DFT results

According to spin-polarised G0W0 from HSE06 (with r²SCAN+U's spin-orbit coupling added), Cu3 O4 Si1 (I-42m, No. 121) has a conduction band edge spin splitting (HSE06+G0W0 with SOC) of 0.00 eV, a HSE06+G0W0 band gap with spin-orbit coupling of 1.40 eV and an energy of the lowest unoccupied d state above the CBM (G0W0 on HSE06, with SOC) of 0.00 eV. According to spin-polarised G0W0 from HSE06 (with r²SCAN+U's spin-orbit coupling added), cubic perovskite LaCuO3 has a conduction band edge spin splitting (HSE06+G0W0 with SOC) of 0.00 eV, a HSE06+G0W0 band gap with spin-orbit coupling of 2.07 eV and an energy of the lowest unoccupied d state above the CBM (G0W0 on HSE06, with SOC) of 0.00 eV.